{"compound": "hexagonal Ir3Ru3Th2B4", "space_group": "P6/mmm, hexagonal", "method": "r2SCAN", "density [g/cm³]": 14.07, "energy relative to the most stable decomposition products [meV/atom]": 26, "cohesive energy Ec [eV/atom]": 7.09, "electronic density of states at the Fermi level N(EF) [per eV per atom]": 0.28}
{"compound": "tetragonal NiCaGe", "space_group": "P4/nmm, tetragonal", "method": "r2SCAN", "density [g/cm³]": 4.98, "energy relative to the most stable decomposition products [meV/atom]": 21, "cohesive energy Ec [eV/atom]": 4.10, "electronic density of states at the Fermi level N(EF) [per eV per atom]": 0.69}
{"compound": "monoclinic BeB2O4", "space_group": "Cc, monoclinic", "system": "spin polarisation off", "method": "r2SCAN", "density [g/cm³]": 3.16, "cohesive energy Ec [eV/atom]": 6.58}
{"compound": "tetragonal FeY2", "space_group": "I4/mcm, tetragonal", "method": "PBE", "density [g/cm³]": 5.39, "energy relative to the most stable decomposition products [meV/atom]": 124, "cohesive energy Ec [eV/atom]": 4.34, "electronic density of states at the Fermi level N(EF) [per eV per atom]": 1.32}
{"compound": "orthorhombic CuNaS", "space_group": "Cmcm, orthorhombic", "method": "r2SCAN", "density [g/cm³]": 3.38, "cohesive energy Ec [eV/atom]": 3.39}
{"compound": "tetragonal LaNaK2Sb2", "space_group": "P-4m2, tetragonal", "method": "r2SCAN", "density [g/cm³]": 3.44, "energy relative to the most stable decomposition products [meV/atom]": 46, "cohesive energy Ec [eV/atom]": 2.82}
{"compound": "hexagonal Ir3ScB2", "space_group": "P-62m, hexagonal", "method": "PBE", "density [g/cm³]": 13.67, "energy relative to the most stable decomposition products [meV/atom]": -4, "cohesive energy Ec [eV/atom]": 7.06, "electronic density of states at the Fermi level N(EF) [per eV per atom]": 0.30}
{"compound": "FeRhO3", "space_group": "R3c", "method": "r2SCAN+U", "density [g/cm³]": 6.61}
{"compound": "monoclinic Fe2TlNa3O6", "space_group": "C2/m, monoclinic", "method": "r2SCAN+U", "density [g/cm³]": 5.75, "energy relative to the most stable decomposition products [meV/atom]": 38}
{"compound": "orthorhombic CdBiO2I", "space_group": "Amm2, orthorhombic", "method": "r2SCAN+rVV10", "density [g/cm³]": 7.43, "energy relative to the most stable decomposition products [meV/atom]": 10, "cohesive energy Ec [eV/atom]": 3.39}
{"compound": "orthorhombic manganese chloride (MnCl2)", "space_group": "Pbcn, orthorhombic", "method": "r2SCAN+U+rVV10", "density [g/cm³]": 3.19, "energy relative to the most stable decomposition products [meV/atom]": 9, "experiment": "MnCl2 (R-3m): density = 3.069 g/cm³ (X-ray lattice constants)"}
{"compound": "Cs2MnVI6", "space_group": "Fm-3m", "method": "r2SCAN+U", "density [g/cm³]": 4.75, "energy relative to the most stable decomposition products [meV/atom]": 67}
{"compound": "orthorhombic Lu2BaO4", "space_group": "Pnma, orthorhombic", "method": "r2SCAN", "density [g/cm³]": 8.82, "energy relative to the most stable decomposition products [meV/atom]": -1, "cohesive energy Ec [eV/atom]": 6.73}
{"compound": "NaNiBO3", "space_group": "C2/c", "method": "r2SCAN+U", "density [g/cm³]": 3.98, "energy relative to the most stable decomposition products [meV/atom]": 53}
{"compound": "defect stannite zinc indium selenide", "space_group": "I-42m, tetragonal", "method": "r2SCAN+rVV10", "density [g/cm³]": 5.38, "energy relative to the most stable decomposition products [meV/atom]": -18, "cohesive energy Ec [eV/atom]": 3.28, "experiment": "ZnIn2Se4 (defect chalcopyrite, I-4): density = 5.44 g/cm³"}
{"compound": "tetragonal ZnNaN", "space_group": "P4/nmm, tetragonal", "method": "r2SCAN", "density [g/cm³]": 4.51, "cohesive energy Ec [eV/atom]": 2.49}
{"compound": "RuRh3Pd6", "space_group": "P3m1", "method": "PBE", "density [g/cm³]": 11.75, "energy relative to the most stable decomposition products [meV/atom]": 33, "cohesive energy Ec [eV/atom]": 4.59, "electronic density of states at the Fermi level N(EF) [per eV per atom]": 1.91}
{"compound": "Mn3In2O8", "space_group": "C2/m", "method": "r2SCAN+U", "density [g/cm³]": 5.54, "energy relative to the most stable decomposition products [meV/atom]": 38}
{"compound": "orthorhombic CdSrSe2", "space_group": "Pnma, orthorhombic", "system": "spin polarisation off", "method": "r2SCAN+rVV10", "density [g/cm³]": 5.45, "cohesive energy Ec [eV/atom]": 3.67}
{"compound": "rhombohedral SnHfO3", "space_group": "R3m, rhombohedral", "method": "r2SCAN+rVV10", "density [g/cm³]": 8.07, "energy relative to the most stable decomposition products [meV/atom]": 149, "cohesive energy Ec [eV/atom]": 6.50}
{"compound": "triclinic PbCl2·2H2O", "space_group": "P1, triclinic", "method": "r2SCAN+rVV10", "density [g/cm³]": 3.75, "energy relative to the most stable decomposition products [meV/atom]": 23, "cohesive energy Ec [eV/atom]": 3.48}
{"compound": "cubic dicesium cadmium tetrabromide (Cs2CdBr4)", "space_group": "Fd-3m, cubic", "method": "PBE", "density [g/cm³]": 3.52, "energy relative to the most stable decomposition products [meV/atom]": 62, "cohesive energy Ec [eV/atom]": 2.49}
{"compound": "AsTeS", "space_group": "Pba2", "method": "r2SCAN+D4", "density [g/cm³]": 4.12, "energy relative to the most stable decomposition products [meV/atom]": 84}
{"compound": "hexagonal ZnHg3Te2Cl4", "space_group": "P63mc, hexagonal", "method": "r2SCAN+rVV10", "density [g/cm³]": 5.54, "energy relative to the most stable decomposition products [meV/atom]": 28, "cohesive energy Ec [eV/atom]": 2.20}